Simulation summary

With harmonic transition-state theory on optB88-vdW//rev-vdW-DF2, we obtain for the reaction Mo((CH3)3CNH)(NH)* → Mo(NH)* + (CH3)3CNH* on Mo/N-terminated β-Mo2N(001) (remark: the same calculation in rev-vdW-DF2 missed its lab check on barriers; no saddle was found on the path) a log10 k_f(200 °C) in s⁻¹ of 1.6, a log10 k_f(300 °C) in s⁻¹ of 3.8 and a log10 k_f(400 °C) in s⁻¹ of 5.4. With harmonic transition-state theory on optB88-vdW//rev-vdW-DF2, we obtain for N atom transfer from adsorbed HCN to the Al-terminated RuAl(100) surface, leaving CH* (remark: the same calculation in rev-vdW-DF2 missed its lab check on barriers) a log10 k_f(200 °C) in s⁻¹ of -2.5, a log10 k_f(300 °C) in s⁻¹ of 0.3, a log10 k_f(400 °C) in s⁻¹ of 2.3, a log₁₀(k_−1/s⁻¹), reverse step, per site with θ = 1 for each reacting adsorbate, T = 300 °C of 1.6 and a common logarithm of the reaction probability per molecule striking the surface from the gas at 300 °C of -4.2. With harmonic transition-state theory on optB88-vdW//rev-vdW-DF2, we obtain for the reaction cyclo[CCH2CH2CHCHCH2CHCH]* + O* → cyclo[CCCH2CH2CHCHCH2CH]* + OH* on Rh(211) (remark: the same calculation in rev-vdW-DF2 missed its lab check on barriers) a base-10 logarithm of the per-site forward rate constant in s⁻¹ at 200 °C and unit coverages of 0.9, a base-10 logarithm of the per-site forward rate constant in s⁻¹ at 300 °C and unit coverages of 3.0, a base-10 logarithm of the per-site forward rate constant in s⁻¹ at 400 °C and unit coverages of 4.5 and a log₁₀(k_−1/s⁻¹), reverse step, per site with θ = 1 for each reacting adsorbate, T = 300 °C of 0.6. With harmonic transition-state theory on optB88-vdW//rev-vdW-DF2, we obtain for the reaction CHCHCHCCCHO* → CHCCCHO* + C2H2* on Mo(110) (remark: the same calculation in rev-vdW-DF2 missed its lab check on barriers) a log10 k_f(200 °C) in s⁻¹ of 8.0, a log10 k_f(300 °C) in s⁻¹ of 8.9, a log10 k_f(400 °C) in s⁻¹ of 9.6 and a log₁₀(k_−1/s⁻¹), reverse step, per site with θ = 1 for each reacting adsorbate, T = 300 °C of 0.6. With harmonic transition-state theory on r2SCAN+rVV10//rev-vdW-DF2, we obtain for the decomposition of surface-bound CH3C(O)NCH2 to surface-bound CH3C(O)NCH and hydrogen adatom on Ru(10-15) (remark: the same calculation in rev-vdW-DF2 missed its lab check on barriers) a log10 k_f(200 °C) in s⁻¹ of 8.2, a log10 k_f(300 °C) in s⁻¹ of 9.0, a log10 k_f(400 °C) in s⁻¹ of 9.5, a log₁₀(k_−1/s⁻¹), reverse step, per site with θ = 1 for each reacting adsorbate, T = 300 °C of 7.9 and a common logarithm of the reaction probability per molecule striking the surface from the gas at 300 °C of 0.0. With harmonic transition-state theory on r2SCAN+rVV10//rev-vdW-DF2, we obtain for scission of surface-bound COH into surface-bound OH and a carbon adatom on the Si termination of Mo5Si3(110) (remark: the same calculation in rev-vdW-DF2 missed its lab check on barriers) a log10 k_f(200 °C) in s⁻¹ of -0.2, a log10 k_f(300 °C) in s⁻¹ of 2.0, a log10 k_f(400 °C) in s⁻¹ of 3.6 and a log₁₀(k_−1/s⁻¹), reverse step, per site with θ = 1 for each reacting adsorbate, T = 300 °C of -0.9. Calculations on the reaction Ir(acac)* → Ir(CH3C(O)CHC(CH2)O)* + H* on Si-terminated IrSi(011) (axes b < a < c) (acac: acetylacetonate) with harmonic transition-state theory on optB88-vdW//rev-vdW-DF2 (remark: the same calculation in rev-vdW-DF2 missed its lab check on barriers) yield a log10 k_f(200 °C) in s⁻¹ of 5.8, a log10 k_f(300 °C) in s⁻¹ of 6.8, a log10 k_f(400 °C) in s⁻¹ of 7.6 and a log₁₀(k_−1/s⁻¹), reverse step, per site with θ = 1 for each reacting adsorbate, T = 300 °C of 8.5. Calculations on the decomposition of surface-bound CH3C(CH3)(O)N to surface-bound CH3C(CH3)N and oxygen adatom on Cu(111) with harmonic transition-state theory on optB88-vdW//rev-vdW-DF2 (remark: the same calculation in rev-vdW-DF2 missed its lab check on barriers) yield a log10 k_f(200 °C) in s⁻¹ of 11.5, a log10 k_f(300 °C) in s⁻¹ of 11.9, a log10 k_f(400 °C) in s⁻¹ of 12.1 and a log₁₀(k_−1/s⁻¹), reverse step, per site with θ = 1 for each reacting adsorbate, T = 300 °C of 4.7. With harmonic transition-state theory on RPBE//rev-vdW-DF2, we obtain for H atom transfer from adsorbed CH4 to the Si-terminated NbSi2(10-12) surface, leaving CH3* (remark: the surface itself rearranges) a log10 k_f(200 °C) in s⁻¹ of -3.4, a log10 k_f(300 °C) in s⁻¹ of -1.1, a log10 k_f(400 °C) in s⁻¹ of 0.6, a log₁₀(k_−1/s⁻¹), reverse step, per site with θ = 1 for each reacting adsorbate, T = 300 °C of 1.2 and a common logarithm of the reaction probability per molecule striking the surface from the gas at 300 °C of -14.2. With harmonic transition-state theory on RPBE//rev-vdW-DF2, we obtain for F atom transfer from adsorbed SiF3I to the Si-terminated NiSi2(111) surface, leaving SiF2I* (remark: the path may rise further; only an estimate, as no saddle converged; the reactant is unbound in this method, so this means little) a log10 k_f(200 °C) in s⁻¹ of 3.9, a log10 k_f(300 °C) in s⁻¹ of 5.3 and a log10 k_f(400 °C) in s⁻¹ of 6.3. With harmonic transition-state theory on rev-vdW-DF2, we obtain for the reaction Me-amd* → CH3NC(CH3)NCH2* + H* on Ni/Si-terminated NiSi(111) (Me-amd: N,N'-dimethylacetamidinate) (remark: this method missed its lab check on barriers) a log10 k_f(200 °C) in s⁻¹ of 0.0, a log10 k_f(300 °C) in s⁻¹ of 2.3, a log10 k_f(400 °C) in s⁻¹ of 3.9 and a log₁₀(k_−1/s⁻¹), reverse step, per site with θ = 1 for each reacting adsorbate, T = 300 °C of 0.7. Calculations on Al(C2H5)3F* → Al(C2H5)3* + F* on Al/Rh-terminated RhAl(110) with harmonic transition-state theory on RPBE//rev-vdW-DF2 (remark: a bond is so stretched that an adsorbate may be little more than its pieces) yield a log10 k_f(200 °C) in s⁻¹ of 8.8, a log10 k_f(300 °C) in s⁻¹ of 9.5 and a log10 k_f(400 °C) in s⁻¹ of 10.0. With harmonic transition-state theory on RPBE//rev-vdW-DF2, we obtain for the reaction cyclo[CH(SiH)CHCHCHCH]* → cyclo[CH(Si)CHCHCHCH]* + H* on Si-terminated C49-TiSi2(021) (axes a < c < b) a log10 k_f(200 °C) in s⁻¹ of 11.0, a log10 k_f(300 °C) in s⁻¹ of 11.8, a log10 k_f(400 °C) in s⁻¹ of 12.3 and a log₁₀(k_−1/s⁻¹), reverse step, per site with θ = 1 for each reacting adsorbate, T = 300 °C of 7.0. With harmonic transition-state theory on rev-vdW-DF2, we obtain for the decomposition of surface-bound CH3C(CH2)OH to surface-bound CH3C(CH)OH and hydrogen adatom on Ir(111) (remark: this method missed its lab check on barriers) a log10 k_f(200 °C) in s⁻¹ of 8.8, a log10 k_f(300 °C) in s⁻¹ of 9.6, a log10 k_f(400 °C) in s⁻¹ of 10.2, a log₁₀(k_−1/s⁻¹), reverse step, per site with θ = 1 for each reacting adsorbate, T = 300 °C of 7.7 and a common logarithm of the reaction probability per molecule striking the surface from the gas at 300 °C of 0.0. With harmonic transition-state theory on r2SCAN+rVV10//rev-vdW-DF2, we obtain for splitting of chemisorbed CH3CH2CH2 into adsorbed CH3CH2CH and a hydrogen adatom on Si-terminated MoSi2(112) with the tetragonal structure (remark: the same calculation in rev-vdW-DF2 missed its lab check on barriers; the barrier may be too low, as DFT didn't follow the whole path) a log10 k_f(200 °C) in s⁻¹ of -1.5, a log10 k_f(300 °C) in s⁻¹ of 1.0, a log10 k_f(400 °C) in s⁻¹ of 2.8 and a log₁₀(k_−1/s⁻¹), reverse step, per site with θ = 1 for each reacting adsorbate, T = 300 °C of 3.7. With harmonic transition-state theory on rev-vdW-DF2, we obtain for Cp ligand loss from Al(N(CH3)2)(Cp)* to give Al(N(CH3)2)* and adsorbed Cp on Al/Ir-terminated IrAl(110) (remark: this method missed its lab check on barriers) a log10 k_f(200 °C) in s⁻¹ of 9.3, a log10 k_f(300 °C) in s⁻¹ of 10.1, a log10 k_f(400 °C) in s⁻¹ of 10.7 and a log₁₀(k_−1/s⁻¹), reverse step, per site with θ = 1 for each reacting adsorbate, T = 300 °C of 9.7. Calculations on H atom transfer from adsorbed HCHO to the Si-terminated TaSi2(10-12) surface, leaving HCO* with harmonic transition-state theory on rev-vdW-DF2 (remark: this method missed its lab check on barriers; the surface itself rearranges) yield a log10 k_f(200 °C) in s⁻¹ of 3.1, a log10 k_f(300 °C) in s⁻¹ of 4.9, a log10 k_f(400 °C) in s⁻¹ of 6.1, a log₁₀(k_−1/s⁻¹), reverse step, per site with θ = 1 for each reacting adsorbate, T = 300 °C of 7.2 and a common logarithm of the reaction probability per molecule striking the surface from the gas at 300 °C of 0.0. Calculations on CH3N(C)CH2C(CH2)O* + O* -> CH3N(C)CH2C(CH)O* + OH* on Ni (111) with harmonic transition-state theory on rev-vdW-DF2 (remark: this method missed its lab check on barriers) yield a base-10 logarithm of the per-site forward rate constant in s⁻¹ at 200 °C and unit coverages of 1.6, a base-10 logarithm of the per-site forward rate constant in s⁻¹ at 300 °C and unit coverages of 3.6, a base-10 logarithm of the per-site forward rate constant in s⁻¹ at 400 °C and unit coverages of 5.0 and a log₁₀(k_−1/s⁻¹), reverse step, per site with θ = 1 for each reacting adsorbate, T = 300 °C of 5.5. With harmonic transition-state theory on RPBE//rev-vdW-DF2, we obtain for the reaction H2* + O* → OH* + H* on Ru/Si-terminated CsCl-type RuSi(110) a base-10 logarithm of the per-site forward rate constant in s⁻¹ at 200 °C and unit coverages of 5.3, a base-10 logarithm of the per-site forward rate constant in s⁻¹ at 300 °C and unit coverages of 6.6, a base-10 logarithm of the per-site forward rate constant in s⁻¹ at 400 °C and unit coverages of 7.5 and a log₁₀(k_−1/s⁻¹), reverse step, per site with θ = 1 for each reacting adsorbate, T = 300 °C of 3.0. Calculations on the reaction Ti(N(CH3)2)2* → Ti(CH3NCH2)(N(CH3)2)* + H* on Al-terminated γ-TiAl(110) with harmonic transition-state theory on optB88-vdW//rev-vdW-DF2 (remark: the same calculation in rev-vdW-DF2 missed its lab check on barriers; the barrier may be too low, as DFT didn't follow the whole path) yield a log10 k_f(200 °C) in s⁻¹ of 8.1, a log10 k_f(300 °C) in s⁻¹ of 8.9, a log10 k_f(400 °C) in s⁻¹ of 9.5 and a log₁₀(k_−1/s⁻¹), reverse step, per site with θ = 1 for each reacting adsorbate, T = 300 °C of 6.2. Calculations on the formation of SiIN(C(CH3)(NCH(CH3)2))(CH(CH3)2) and atomic iodine from SiI2N(C(CH3)(NCH(CH3)2))(CH(CH3)2) on Ni-terminated δ-Ni2Si(100) (all species adsorbed, axes b < a < c) with harmonic transition-state theory on r2SCAN+rVV10//rev-vdW-DF2 (remark: the same calculation in rev-vdW-DF2 missed its lab check on barriers) yield a log10 k_f(200 °C) in s⁻¹ of 9.5, a log10 k_f(300 °C) in s⁻¹ of 10.0, a log10 k_f(400 °C) in s⁻¹ of 10.3 and a log₁₀(k_−1/s⁻¹), reverse step, per site with θ = 1 for each reacting adsorbate, T = 300 °C of -1.9. Calculations on HI* dissociation to H* and I* on the Al-terminated Al3Ti(110) surface with harmonic transition-state theory on r2SCAN+rVV10//rev-vdW-DF2 (remark: the same calculation in rev-vdW-DF2 missed its lab check on barriers; the saddle has no imaginary mode on a rigid slab) yield a log10 k_f(200 °C) in s⁻¹ of 12.5, a log10 k_f(300 °C) in s⁻¹ of 12.4, a log10 k_f(400 °C) in s⁻¹ of 12.3, a log₁₀(k_−1/s⁻¹), reverse step, per site with θ = 1 for each reacting adsorbate, T = 300 °C of -0.2 and a common logarithm of the reaction probability per molecule striking the surface from the gas at 300 °C of -0.2. With harmonic transition-state theory on optB88-vdW//rev-vdW-DF2, we obtain for the reaction AlClF2* → AlF2* + Cl* on Al/Ni-terminated NiAl(110) (remark: the same calculation in rev-vdW-DF2 missed its lab check on barriers; the saddle has no imaginary mode on a rigid slab) a log10 k_f(200 °C) in s⁻¹ of 6.6, a log10 k_f(300 °C) in s⁻¹ of 7.7, a log10 k_f(400 °C) in s⁻¹ of 8.5, a log₁₀(k_−1/s⁻¹), reverse step, per site with θ = 1 for each reacting adsorbate, T = 300 °C of 11.6 and a common logarithm of the reaction probability per molecule striking the surface from the gas at 300 °C of 0.0. Calculations on SiClF3* → SiClF2* + F* on Co/Si-terminated CoSi(100) with harmonic transition-state theory on r2SCAN+rVV10//rev-vdW-DF2 (remark: the same calculation in rev-vdW-DF2 missed its lab check on barriers; only an estimate, as no saddle converged; the slab's lower magnetic state isn't used) yield a log10 k_f(200 °C) in s⁻¹ of 4.6, a log10 k_f(300 °C) in s⁻¹ of 5.9, a log10 k_f(400 °C) in s⁻¹ of 6.8, a log₁₀(k_−1/s⁻¹), reverse step, per site with θ = 1 for each reacting adsorbate, T = 300 °C of 0.5 and a common logarithm of the reaction probability per molecule striking the surface from the gas at 300 °C of -5.7.